Simulation summary

| Formula | Symmetry | Method | Result |
|---|---|---|---|
| stannous telluride (SnTe) | Cmcm | r2SCAN+rVV10 | electric field gradient Vzz at Te -1.01 ×10²¹ V/m²; EFG asymmetry parameter η at the Te site 0.25 |
| barium platinum gold antimonide (Ba2PtAu3Sb4) | P-4m2 | r2SCAN+rVV10 | electric field gradient Vzz at Pt -3.39 ×10²¹ V/m²; EFG asymmetry parameter η at the Pt site 0.00 |
| NaAuGeTe3 | P2_1/m | r2SCAN+rVV10 | electric field gradient Vzz at Au 26.7 ×10²¹ V/m²; EFG asymmetry parameter η at the Au site 0.25 |
| Ru-Rh-Pt compound Ru4RhPt4 | I4/mmm | DFT-r2SCAN | electric field gradient Vzz at Pt 2.51 ×10²¹ V/m²; EFG asymmetry parameter η at the Pt site 0.07 |
| Sc-Au-Zn compound Sc6AuZn3 | P2_1/m | DFT-r2SCAN | electric field gradient Vzz at Au 19.8 ×10²¹ V/m²; EFG asymmetry parameter η at the Au site 0.80; Au quadrupolar coupling magnitude 262 MHz; highest Au NQR frequency 145 MHz |
| Co-Pt compound CoPt2 | P-3m1 | DFT-r2SCAN | electric field gradient Vzz at Pt 7.47 ×10²¹ V/m²; EFG asymmetry parameter η at the Pt site 0.00 |
| La-Ru-Ir-Ga compound LaRuIr2Ga4 | R-3m | DFT-r2SCAN | electric field gradient Vzz at La 0.34 ×10²¹ V/m²; La quadrupolar coupling magnitude 1.71 MHz; highest La NQR frequency 0.367 MHz |
| mercury hafnium sulfide (HgHfS2) | P3m1 | r2SCAN+rVV10 | electric field gradient Vzz at Hg 2.16 ×10²¹ V/m²; EFG asymmetry parameter η at the Hg site 0.00; Hg quadrupolar coupling magnitude 20.2 MHz; highest Hg NQR frequency 10.1 MHz; electric field gradient Vzz at Hf -2.70 ×10²¹ V/m² |